Simulation summary

| crystal | space group | case | method | remark | result |
|---|---|---|---|---|---|
| Al5 As1 Ga1 P5 | Cm, #8 | at 1 GPa | r²SCAN | - | volume 20.7 Å3/atom |
| Cs2RbKCl2F2 | P2/m | - | PBEsol | doubtful: the cell and its end members may not have kept one structure | formation energy referenced to the P2/m phases of Cs<sub>2</sub>RbKF<sub>4</sub> and Cs<sub>2</sub>RbKCl<sub>4</sub> 97.18 meV per atom |
| TaTiN2 | Pmma | - | r²SCAN | - | electronic DOS in a window of about ±0.2 eV centered on the Fermi energy 0.453 states/eV per atom |
| Al2 As3 B3 Sb2 | Imm2, #44 | at 16 GPa | LDA | - | volume 16.0 Å3/atom |
| Al2 As7 Ga2 In3 | R3m, #160 | on the lattice of In3Ga2Al2Sb7 | HSE06 | - | calculated energy band gap 0.00 eV |
| Pt2Al | Fm-3m | - | MS2 | - | volume 15.9 Å3/atom |
| Ba1 Ni2 P2 | I4/mmm, #139 | - | r²SCAN | without LO-TO splitting | maximum zone-center phonon frequency (no LO-TO splitting) 334 1/cm |
| Br4 Ga1 Hg1 | P-1, #2 | at 3 GPa | PET-MAD-S 1.6+D3(BJ) (machine-learned potential) | - | lowest zone-centre optic mode frequency (negative when imaginary) 25.84 1/cm |
| MnZn2CoSe4 | P-42m | -0.75% uniaxial strain along [001] | HSE06 | - | unit-cell parameter a 5.806 Å; c-axis length 5.740 Å; mass density 4.810 g cm⁻³; average nearest-neighbor distance 2.516 Å; shortest bond length from Se to its first coordination sphere 2.506 Å; longest Se–neighbour distance in the first coordination sphere 2.545 Å |
| Ga1 Mo1 W1 | I4mm, #107 | on the lattice of TaMoGa | vdW-DF3-opt2 | - | electronic DOS in a window of about ±0.2 eV centered on the Fermi energy 0.863 states/eV per atom; mean Fermi speed 3.456 10⁵ m/s |
| Cs2 I1 N3 | P4/mbm, #127 | - | HSE06 | - | mass density 3.838 g cm⁻³; average nearest-neighbor distance 2.361 Å; unit-cell parameter a 6.610 Å; c-axis length 8.608 Å; average distance from the Cs site to its 4 nearest neighbors 3.322 Å |
| TeS2 | P-3m1 | +3% biaxial strain in the (0001) plane | rev-vdW-DF2 | - | volume 25.0 Å3/atom |